Simulation summary

Task: estimate the HSE result for a substitutional Mg dopant (Mg_{Ge}) in diamond-cubic Ge (experimental lattice constant, charge state -2, T_d symmetry) (remark: the cell may be too small).
Answer: Mg–Ge separation averaged over 4 neighbours of the defect's magnesium atom (64-site supercell, single-k-point sampling) 2.488 Å